DFT results

At the r2SCAN with HSE06 band edges level, a Va_Al center in ZnAlAsSe in R3m shows a luminescence band width at room temperature for capture of an electron by the defect with charge 0 of 0.29 eV.

At the r2SCAN+rVV10 with HSE06 band edges level, a Va_Te center in Ba2GeTe2Se2 in P21/m (atomic position 2e: 0.61, 0.25, 0.91) (remark: further charges may be stable) shows a transition level ε(0/+1) measured from the VBM of 0.13 eV and a transition level ε(0/+1) measured down from the CBM of 1.43 eV.

At the r2SCAN+rVV10 level, Ta2CTe2 in P-3m1 shows an exfoliation energy normalised by in-plane area of 26.5 meV Å⁻², an E_exf of 54 meV per atom, a monolayer DOS at E_F of 0.21 per eV per atom, a monolayer band overlap of 0.45 eV and a monolayer WF of 4.38 eV.

According to r2SCAN with HSE06 band edges, interstitial H in RbAlSiO4 in Pna21 (in the growth that favours it most) has an E_form at the VBM (q = +1) of -1.47 eV, an E_form at the VBM (q = 0) of 3.04 eV and an E_form at the VBM (q = -1) of 6.54 eV.